Calculated properties

4H-silicon carbide, complex formed by a Cl substitutional on C and a P substitutional on Si, 4H polytype, charge +1, spin 1/2, on the hexagonal site of C and the hexagonal site of Si, about Cs symmetry, nucleus: Si with 4 C at 1.88 to 1.90 Å, 2.65 Å from the atom with the most spin, mean of 2 alike
functional: r²SCAN on HSE06 geometries
remark: the isotropic part lacks core polarization
Si-29 contact hyperfine constant: -22.8 MHz
anisotropic ²⁹Si hyperfine constant b (A∥ = a + 2b): -1.08 MHz